{"formula": "K2O", "sg": "Pnma", "xc": "GGA-PBEsol", "lowest optical phonon frequency at Γ (imaginary shown as negative) [1/cm]": 61.85, "average high-frequency dielectric constant": 3.325, "mean long-wavelength refractive index": 1.823}
{"formula": "ScMgB4", "sg": "Pmma", "case": "superlattice period 2 + 2", "xc": "r²SCAN", "enthalpy of formation [eV/atom]": -0.56}
{"formula": "MgMoN2", "sg": "P63/mmc", "case": "-3% biaxial strain in the (10-10) plane", "xc": "HSE06", "calculated energy band gap [eV]": 1.19}
{"formula": "kesterite copper cadmium germanium sulfide", "sg": "I-4", "xc": "PET-OMat-S (machine-learned potential)", "elastic constant C44 [GPa]": 37.69, "maximum zone-centre phonon frequency ω_max of the modelled cell [1/cm]": 332.8, "Poisson's ratio νH in the Hill approximation": 0.321, "longitudinal acoustic velocity (polycrystalline average) [km/s]": 4.815, "polycrystalline shear wave velocity [km/s]": 2.471, "θD^el [K]": 301.8}
{"formula": "ordered Sn0.25Ge1.75C", "sg": "P3m1", "case": "uniaxial strain ∥ [11-20]: +0.5%", "xc": "GFN1-xTB (tight binding)", "density of electronic states g(E) within roughly 0.4 eV on either side of the Fermi level [states/eV per atom]": 0.139, "strain energy [meV/atom]": 0.135, "σ_uniaxial (tensile > 0) [GPa]": 0.615}
{"formula": "Tl2Ga2In3P7", "sg": "R3m", "xc": "HSE06", "average electron effective mass [m₀]": 0.06}
{"formula": "CdPbBr2I2", "sg": "C2/m", "case": "+2.25% [010]/[001] shear strain", "xc": "HISS", "calculated energy band gap [eV]": 3.76}
{"formula": "NiCoB2", "sg": "Amm2", "xc": "GGA-PBEsol", "density of electronic states g(E) within roughly 0.2 eV on either side of the Fermi level [states/eV per atom]": 0.512, "Fermi velocity averaged over the Fermi surface [10⁵ m/s]": 3.297, "modulus of rigidity (Hill average) [GPa]": 138.9, "Young's modulus (Voigt–Reuss–Hill average) [GPa]": 361.6, "Poisson's ratio νH in the Hill approximation": 0.301, "longitudinal acoustic velocity (polycrystalline average) [km/s]": 8.071}
{"formula": "MoLuO4F", "sg": "P-1", "xc": "r²SCAN", "remark": "without LO-TO splitting", "highest Γ-point phonon frequency [1/cm]": 979}
{"formula": "ordered Hg0.5Cd0.5S", "sg": "Cm", "xc": "r²SCAN", "mean Cd-site bond distance (CN = 4) [Å]": 2.545}
{"formula": "ordered MgCl0.5I1.5", "sg": "Pm", "xc": "HSE06+D3", "volume per atom [Å^3/atom]": 32.7}
{"formula": "Zn3SiGe2P6", "sg": "C2", "xc": "PET-MAD-S 1.6+D3(BJ) (machine-learned potential)", "enthalpy of formation [eV/atom]": -0.30}